When Cr3O8 [P-3] is calculated with r2SCAN+U, the formation energy is -1.63 eV/atom.
When BiBO3 [R-3c] is calculated with r2SCAN+rVV10, the mass density is 6.88 g/cm^3, the decomposition energy (negative if stable) is 27 meV/atom and the atomisation energy per atom is 5.46 eV/atom.
When HgHfSe2 [P-3m1] is calculated with r2SCAN+rVV10, the magnetic moment per atom is 0.00 μ_B/atom.
When (S2Cl3)2(SO4) [C2] is calculated with PBE+D3, the formation energy is -0.47 eV/atom.
When Ti2VC2 [Fddd] is calculated with r2SCAN meta-GGA, the volume is 11.4 Å3/atom.
We ran r2SCAN+rVV10 on Hf2NF2 [P-3m1] and found that its volume is 12.4 Å3/atom.
When CsAgBr3 [C2/m] is calculated with r2SCAN meta-GGA, the max. atomic moment is 0.25 μB, the magnetic polarization J is 0.00 T, the unsigned degree of spin polarisation at E_F is 0.0 % and the lowest energy among non-FM spin configurations, referenced to FM is -10 meV per magnetic atom.
We ran HSEsol on KZnInAs2 [I-4m2] and found that its formation energy is -0.41 eV/atom.
We ran r2SCAN meta-GGA on skutterudite LaFe4As12 and found that its mass density is 7.31 g/cm^3, its decomposition energy (negative if stable) is -19 meV/atom, its atomisation energy per atom is 3.69 eV/atom and its electronic density of states at the Fermi level N(E_F) is 0.41 per eV per atom.
When perovskite MnVO3 [Pnma] is calculated with r2SCAN meta-GGA, the volume is 10.8 Å3/atom.
When Rh4PbAs3 [Imm2] is calculated with r2SCAN meta-GGA, the theoretical bandgap is 0.00 eV.
We ran PBE0 on La2O2(SO4) [C2/c] and found that its volume is 13.8 Å3/atom.